First-principles data

crystal  space group  system  theory  result
ScTa6Cl18  R-3  -  hybrid DFT (HSE06)  calculated E_gap 0.7 eV
C  Fd-3m  Ge–As complex (GeC–AsC)  hybrid DFT (HSE06)  M_tot (q = +1) 0 μ_B
GeNiSe3  C2/m  -  r2SCAN+rVV10 and r2SCAN  polaron effective mass m_p* (holes) 1.4 m_0
Ag8Au2Sn  C2/m  -  DFT (r2SCAN)  EFG V_zz (Au) 3.40 ×10²¹ V/m²; asymmetry parameter η of the Au EFG tensor 0.02; abs(C_Q) for Au 44.9 MHz; highest-frequency Au NQR line 22.5 MHz